We ran DFT-r2SCAN on the (210) surface of InGaN2 in Pna21 and found that its specific surface energy is 1.68 J/m².
We ran DFT-r2SCAN on a (110)-oriented surface of Hf<sub>2</sub>MnIr in Fm-3m, cubic (non-spin-polarized) and found that its specific surface energy is 2.58 J/m².
We ran r2SCAN+rVV10 on a (10-17)-oriented surface of Ba<sub>3</sub>MgCdSb<sub>2</sub>Te<sub>2</sub> in R3m, rhombohedral and found that its specific surface energy is 0.41 J/m².
We ran DFT-PBEsol on a (101)-oriented surface of RuSi in Pnma, orthorhombic and found that its specific surface energy is 2.27 J/m².
We ran DFT-r2SCAN on a (001)-oriented surface of K<sub>4</sub>Zn<sub>2</sub>OS<sub>3</sub> in Cm, monoclinic and found that its specific surface energy is 0.24 J/m².
When a (110)-oriented surface of Cu<sub>3</sub>AlSiSe<sub>5</sub> in Cc, monoclinic is calculated with DFT-r2SCAN, the specific surface energy is 0.39 J/m².
We ran DFT-r2SCAN on the (02-21) surface of SrCaTiGeO6 in R3 and found that its specific surface energy is 1.15 J/m².
We ran DFT-r2SCAN on the (001) surface of B9C2N9 in Pm and found that its specific surface energy is 0.06 J/m².
When a (01-15)-oriented surface of ordered Mg<sub>0.5</sub>Zn<sub>0.5</sub>SiO<sub>3</sub> in R3, rhombohedral is calculated with DFT-r2SCAN (remark: may be polar), the specific surface energy is 1.52 J/m².
When a (0001)-oriented surface of GaSiAsO<sub>6</sub> in P312, trigonal is calculated with DFT-r2SCAN, the specific surface energy is 1.36 J/m².
We ran DFT-r2SCAN on a (111)-oriented surface of half-Heusler HfRhAs (remark: may be polar) and found that its specific surface energy is 1.95 J/m².
We ran r2SCAN+rVV10 on a (010)-oriented surface of LiBi<sub>3</sub>O<sub>8</sub> in Immm, orthorhombic and found that its specific surface energy is 0.65 J/m².
When a (101)-oriented surface of InO in I4/mmm, tetragonal is calculated with DFT-r2SCAN, the specific surface energy is 0.68 J/m².
When a (001)-oriented surface of TiSiSb in P4/nmm, tetragonal is calculated with DFT-r2SCAN, the specific surface energy is 0.86 J/m².
When a (0001)-oriented surface of NaCa<sub>4</sub>Ag<sub>2</sub>Te<sub>6</sub> in P-3m1, trigonal is calculated with DFT-r2SCAN, the specific surface energy is 0.25 J/m².
We ran DFT-r2SCAN on the (120) surface of VWCoNiB2 in Pmn21 (no spin) and found that its specific surface energy is 3.20 J/m².
We ran DFT-r2SCAN on the (001) surface of Sr2Ru2Al2B in I4/mmm and found that its specific surface energy is 0.32 J/m².
When a (10-10)-oriented surface of YPt<sub>2</sub>B in P6<sub>2</sub>22, hexagonal is calculated with DFT-r2SCAN, the specific surface energy is 1.82 J/m².
We ran r2SCAN+rVV10 on a (20-1)-oriented surface of InGaI<sub>3</sub> in P2<sub>1</sub>/c, monoclinic and found that its specific surface energy is 0.20 J/m².
When the (001) surface of Sr2GaAl in Amm2 is calculated with r2SCAN+rVV10, the specific surface energy is 0.48 J/m².
When the (201) surface of GdCuCd7Zn7Te8Se8 in Cm is calculated with r2SCAN+rVV10, the specific surface energy is 0.52 J/m².
When the (110) surface of CsRb3Cd4Cl12 in Pm is calculated with r2SCAN+rVV10, the specific surface energy is 0.39 J/m².
When a (10-10)-oriented surface of RbCuAu<sub>4</sub> in P-6m2, hexagonal is calculated with DFT-r2SCAN, the specific surface energy is 0.69 J/m².
We ran DFT-PBEsol on the (100) surface of KBaScWO6 in F-43m and found that its specific surface energy is 1.04 J/m².
When a (010)-oriented surface of CuInZrS<sub>3</sub> in Cmcm, orthorhombic (alternative termination) is calculated with r2SCAN+rVV10, the specific surface energy is 0.34 J/m².
When a (0001)-oriented surface of Zr<sub>2</sub>O in P-3m1, trigonal is calculated with DFT-r2SCAN, the specific surface energy is 1.30 J/m².
We ran r2SCAN+rVV10 on a (010)-oriented surface of CuAsS<sub>2</sub> in Pnma, orthorhombic and found that its specific surface energy is 0.35 J/m².
We ran DFT-r2SCAN on the (010) surface of Bi8In3IrTa3SbO28 in P1 (remark: may be polar) and found that its specific surface energy is 0.87 J/m².
When the (110) surface of K2Zn3O4 in C2/c is calculated with DFT-r2SCAN, the specific surface energy is 0.49 J/m².
When a (111)-oriented surface of Sr<sub>11</sub>EuBi<sub>12</sub>Cu<sub>12</sub>S<sub>36</sub> in Pm, monoclinic is calculated with DFT-r2SCAN (remark: perhaps lowered by a distortion), the specific surface energy is 0.48 J/m².
When the (110) surface of Cs2AgBiCl6 double perovskite in Fm-3m is calculated with DFT-r2SCAN, the specific surface energy is 0.20 J/m².
When a (010)-oriented surface of Y<sub>4</sub>O<sub>3</sub>I<sub>4</sub> in Pmm2, orthorhombic is calculated with r2SCAN+rVV10, the specific surface energy is 0.95 J/m².